[r²SCAN+rVV10] Ta2WMoSe8 (space group Imm2): E_f = -0.79 eV atom⁻¹